HSE06 (relaxed in HSE06) predicts that an O vacancy holding one H in amorphous In-Ta oxide (In:Ta = 5:1) (mean over sites) (remark: a learned potential made the glass; not checked against measurements; the RPA puts such levels lower in energy; single trapped electrons weren't searched, and may be lower in hybrids; at some sites another trap is over 1 eV lower) has an Ec − ε(+1/-1) of -0.63 eV and a +1/-1 defect level depth below the conduction band edge (positive = below EC), after any hop to a lower-energy site in each charge state of -0.77 eV.

PBEsol ΔSCF on r2SCAN+rVV10 geometries predicts that a Ti atom (in C9H21O3Ti; bonded to 3 O, and to N of the surface) of the adsorbed product of the step N-H* + Ti(OiPr)4 → N-Ti(OiPr)3* + iPrOH on TiN(111) with a complete NH monolayer at the would-be N positions (1.08 nm⁻² coverage) (remark: its lab check passed, but had no case like this; an idealized termination; its calibration, in a metal, may not carry over; the product may have lower forms; less sure for a transition metal in a compound) has a Ti 2p3/2 core-level binding energy relative to EF (calibrated against one experimental peak) of 455.94 eV.

harmonic transition-state theory on RPBE//rev-vdW-DF2 predicts that the reaction Co(CH2CHCH2)(CO)3* → Co(CH2CHCH2)(CO)2* + CO* on Si-terminated CoSi2(111) precovered with 8.1 Cl per nm² (1.49 nm² cell) (remark: the layer rearranges into a higher form than its reference, and a lower one may exist; the barrier may be far too high, as the top wasn't joined to the reactant; any barrier to entering the layer is left out; no saddle, as the path falls straight to the products; may be too fast, as any rise to the separated fragments isn't counted) has a log10(reaction probability per collision from the gas) at 300 °C, site blocking by the layer ignored of -17.0.

LAK ΔSCF on r2SCAN geometries gives the O atom (of those within 4 Å) whose 1s level changes most at an O vacancy (charge +2) in amorphous In-Ga-O with In:Ga = 3:1 (remark: not checked against measurements; a learned potential made the glass; some sites aren't minima in HSE06; some sites include a lasting rearrangement of the glass) a 1-sigma scatter of the oxygen 1s core-electron binding energy shift (ΔCEBE) across 35 sites of 0.43 eV.

DD-r2SCAN gives a pair made of a P-on-Si substitution and a Sn-on-Si substitution in alpha-quartz SiO2 (P3221) (spin-polarized, total moment 0 μB at charge state +1 and 1 μB at charge state 0) an ε(+1/0) − Ev of 6.66 eV and an Ec − ε(+1/0) of 3.92 eV.

TASK on r2SCAN+rVV10 geometries gives 2H-MoS2 (P63/mmc) with F on 1% of the S sites (3.7×10²⁰ cm⁻³) (bulk layered crystal, periodic array of neutral dopants, at the undoped r2SCAN+rVV10 lattice, site symmetry m, no spin-orbit coupling) (remark: not checked against measurements; another form is close in energy, and other methods may prefer it; the conduction band edge is ill-defined) a shift on doping of the fourth-lowest level into which the conduction band edge splits (majority spin) of 0.158 eV and a spectral weight of the fourth-lowest level into which the conduction band edge splits (majority spin) of 10 %.

optB88-vdW//rev-vdW-DF2 predicts that the reaction AlH(CH3)2* + Ti(CH3)Cl3* → AlH(CH3)2Cl* + Ti(CH3)Cl2* on Al-terminated Al3Ti(110) (remark: this method puts whole depositions too far uphill) has a ΔrE for separately adsorbed species of 0.28 eV.

rev-vdW-DF2 gives the reaction CNH* → NH* + C* on Al-terminated D023-ZrAl3(110) a stretched C-N bond length in the TS geometry (bond breaking) of 2.05 Å, an imaginary frequency of the transition state (magnitude, rigid slab) of 415 1/cm, a Q_ads^TS (Bader, net) of -3.22 e and a zero-point energy correction to the forward activation energy of -0.08 eV.

r2SCAN+rVV10 predicts that AlEt3 adsorbed on hydroxylated β-Ga2O3(010), with 5.8 terminal OH and 5.8 bridging OH per nm² (molecular adsorbate, areal density 0.73 nm⁻²) has a net charge of the adsorbed species by Bader partitioning of 0.04 e and a change in vacuum level on adsorption of 0.87 eV.

r2SCAN meta-GGA predicts that the Cd–vacancy pair moving on the Be sublattice in wurtzite BeO (path: the lowest for long-range travel within one plane, charge -2) (remark: a rival form or path lies close; not checked against measurements) has a minimum eigenvalue of ΔPij = Pij(saddle) − ⟨Pij(ground state)⟩, averaged over orientations, P being the elastic dipole tensor (positive for expansion) of -6.8 eV, an intermediate principal value of the saddle-point elastic dipole tensor relative to the orientation-averaged ground state (positive = expansive) of 3.7 eV and a largest principal value of the saddle-point elastic dipole tensor relative to the orientationally averaged ground-state dipole tensor (positive for lattice expansion) of 7.2 eV.

r2SCAN+rVV10 gives a Cl-on-Sb substitution in ordered Ga0.5Al0.5Sb (P-4m2) (ordered phase of the alloy) a nearest-neighbor Cl-Al distance (charge state 0) of 2.36 Å, a displacement of Cl from the lattice site in charge state 0 of 1.17 Å, a nearest-neighbor Cl-Al distance (charge state -1) of 2.35 Å and a displacement of Cl from the lattice site in charge state -1 of 1.27 Å.

HSE06 hybrid DFT predicts that Ga_i near the a-Al2O3/a-InGaZn4O7 interface (1.0 Å from interface 1 on the a-InGaZn4O7 side, q = +3: 5 O neighbours, q = +1: 3 O + 1 Zn neighbours) (remark: one site in one model; includes a wider rearrangement of the stack; the defect moves or rebonds away from this site; this method missed its lab check) has a U_eff (q = +2) of -1.73 eV.

HSE06 on r2SCAN geometries gives an H atom (neighbours Ga at 1.55 Å (which has 4 O); nearest O at 2.56 and 2.61 Å) at an O vacancy holding one H (charge -1; as H on metal; the missing O was bonded to 1 In and 2 Ga; nearest metals Ga at 1.7 Å, Ga at 1.9 Å, In at 1.9 Å, In at 3.2 Å and In at 3.3 Å) in amorphous In-Ga-O with In:Ga = 2:1 (remark: such values missed their lab check, which had only other elements; a learned potential made the glass; it may ionize in a larger cell; metals trap two of the electrons, and in HSE06 such forms are almost never as stable as charge +1) a ²H QCC (C_Q) of 0.076 MHz and an asymmetry parameter η of the electric field gradient tensor of 0.07.

BEEF-vdW on rev-vdW-DF2 geometries gives an ordered monolayer of the alcohol C10H5F17O (R-OH → RO* + ½ H2, R = 1H,1H,2H,2H-perfluorodecyl) on unmodified copper (100) (Γ = 3.16 molecules nm⁻², 1/cell) (remark: this kind of calculation missed its lab check; such changes were mostly too negative) a ΔWF upon coating of 0.64 eV.

r2SCAN meta-GGA gives a Sb-on-Hf substitution in HfSiO4 (I41/amd) (spin-polarized, total moment 0 μB at charge state +1 and 1 μB at charge state 0) (remark: one charge is never the lowest (negative U); such energies were too low in their lab check) a classical (Franck-Condon) emission energy for radiative electron capture at charge +1 of 2.20 eV, a vertical excitation energy from the defect level to the CBM, initial charge state 0 of 4.68 eV, a vertical emission energy for radiative hole capture at charge state 0 of 1.31 eV and a vertical absorption energy for exciting a valence band electron to the defect at charge +1 of 3.80 eV.

r2SCAN meta-GGA predicts that an In atom (bonded to 5 O; 3.99 Å from the defect) at interstitial H (charge +1; as a hydroxyl; nearest metals Zn at 2.4 Å, In at 2.5 Å, In at 2.6 Å, In at 2.7 Å and Zn at 2.8 Å) in amorphous In-Zn-O with In:Zn = 2:1 (remark: such values missed their lab check, which had only other elements; a learned potential made the glass; the sign means little, as η is near 1) has a quadrupole coupling constant C_Q of ¹¹⁵In of 152 MHz and an asymmetry parameter η of the electric field gradient tensor of 0.99.

DD-PBE0 on HSE06 geometries gives an Ir-on-Ga substitution in GaN (charge 0, spin 1, about Cs symmetry, nucleus: N with 3 Ga at 1.91 to 1.96 Å and 1 Ir at 2.04 Å, 2.04 Å from the atom with the most spin, mean of 2 alike) an isotropic ¹⁴N hfcc of 7.61 MHz, a nitrogen-14 anisotropic hyperfine parameter (A∥ − a)/2 of 2.28 MHz, a ¹⁴N NQCC of 0.77 MHz and a spin density integrated over the atom's Voronoi cell of 0.152 electrons.

optB88-vdW//rev-vdW-DF2 gives the reaction HfCp(NH)Cl2* → HfCp(NH)Cl* + Cl* on Hf/N-terminated HfN(100) (remark: the same calculation in rev-vdW-DF2 missed its lab check) an Ea from the adsorbed reactant of 0.07 eV.

RPBE//r2SCAN+rVV10 predicts that the etch step (*Ge)3GeCl + Cl(g) → (*Ge)2GeCl2 + *Ge• (Cl• breaking the Ge-Ge back bond) on H-terminated Ge(111) with one H per top-layer Ge atom (simulation cell with a 1.25 nm² cross-section parallel to the surface) (remark: not checked against measurements; its electronic state is in doubt; without the halogen atom's spin-orbit coupling) has a ΔE (separated reactants → product, best site) of -0.81 eV.

r2SCAN+rVV10 gives antipolar ZrO2 (Pbca, No. 61) with 3.12% N occupancy of the anion positions and 1.56% of the O positions unoccupied to compensate (coherent with the polar phase's (111) plane at -2% biaxial strain, in its own energetically preferred orientation, Zr32O61N2 simulation cell) an effective coordination number (ECN) of Zr of 6.7, a d_mean(Zr), bond length of 2.135 Å, an effective coordination number (ECN) of O of 3.4, a d_mean(O), bond length of 2.134 Å, an effective coordination number (ECN) of N of 3.9 and a d_mean(N), bond length of 2.123 Å.

r2SCAN-D4//ωB97X-D3(BJ) predicts that the reactant complex of the protolysis reaction Sc(N(CH3)2)3 + HCOOH → Sc(N(CH3)2)2(HCOO) + HN(CH3)2 in the gas phase (S = 0) (remark: not checked against measurements) has a relative enthalpy ΔH at 298 K (isolated reactants taken as zero) of -63.3 kJ mol⁻¹.

HSE06 on r2SCAN geometries predicts that an In atom (bonded to 6 O; 3.52 Å from the defect) at an O vacancy holding one H (charge -1; as H on metal; the missing O was bonded to 3 Ga; nearest metals Ga at 2.0 Å, Ga at 2.2 Å, Ga at 2.2 Å, Ga at 3.4 Å and In at 3.5 Å) in amorphous In-Ga-O with In:Ga = 1:5 (remark: such values missed their lab check, which had only other elements; a learned potential made the glass; it may ionize in a larger cell; metals trap two of the electrons, and in HSE06 such forms are almost never as stable as charge +1) has a quadrupole coupling constant C_Q of ¹¹⁵In of 148 MHz.

RPBE predicts that diffusion of P along the Σ9 (221)[1-10] symmetric tilt grain boundary of fcc Rh (remark: the same calculation in r2SCAN missed its lab check; may depend on the cell's width) has an energy barrier for P interstitial or interstitialcy migration along [11-4] of 2.82 eV.

PBEsol on r2SCAN geometries predicts that the recoil ejection of W from the surface of clean W(110) + 10.6 H/nm² (kick along the outward normal to W, 10 W-W and 3 W-H bonds to the surface, 1.06 Å below the highest atom, 0.85 nm² cell at 0 K) (remark: the same calculation in r2SCAN missed its lab check on differences between elements' cohesive energies; the free atom's calculated spin isn't the real one's) has a single-point removal energy of neutral W with no geometry optimization of 11.65 eV.